Formula, Space group, System, Theory, Remark, Surface energy per unit area [J m-2]
Sn4AuNi(001) surface, #14, 13.2 Å slab, HSE06 hybrid DFT, doubtful: it includes the strain energy of another functional's geometry, 0.39
Zr2Si(100) surface, #139, 5.8 Å slab, SG4, doubtful: it includes the strain energy of another functional's geometry, 2.09
YKTe2(10-10) surface, #166, 12.8 Å slab, r2SCAN meta-GGA, -, 0.99
ordered Mg0.5Zn2.5Hf2(110) surface, #123, 4.6 Å slab, PET-MAD-S 1.6 (machine-learned potential), -, 1.71